First-principles data

La$_\text{Zr}$ (6-fold site) in Zr$_3$AlC$_2$ MAX phase (1 in 24) was studied in DFT-PBEsol, where its substitution energy equals 4.17 eV.
Within PET-OMAD-S (machine-learned potential), Si$_\text{Ga}$ (9-fold site) in Nb$_5$Ga$_4$ [#193] (1 in 16) is found to have a substitution energy of -0.76 eV.
B substituting for O (6-fold site) in BaNb4O6 [P4/mmm] (1 in 24) was studied in DFT-HSE06, where its substitution energy equals 6.92 eV.
Within DFT-r2SCAN, Al$_\text{Zn}$ (site 6 of 7) in ordered Cd$_{0.125}$Zn$_{0.875}$Te [#8] (1 in 21) (remark: doubtful) is found to have a substitution energy of 1.37 eV.
Within DFT-PBEsol, Cd$_\text{Pd}$ (site 1 of 3) in Pd$_2$Au$_3$Cu [#12] (1 in 12) is found to have a substitution energy of -0.68 eV.
Ru$_\text{Nb}$ in monoclinic YNbO$_4$ (1 in 4) was studied in DFT-r2SCAN, where its substitution energy equals 7.84 eV.
Pb$_\text{Al}$ (site 3 of 3) in RuNi$_4$Al$_5$ [#123] (1 in 20) was studied in r2SCAN+SOC (remark: doubtful: it includes the strain energy of another functional's geometry), where its substitution energy equals 3.09 eV.
Within DFT-HSE06, B substituting for Zn (site 1 of 2) in MgZnO2 [Pmma] (1 in 8) (remark: doubtful: it includes the strain energy of another functional's geometry) is found to have a substitution energy of 2.79 eV.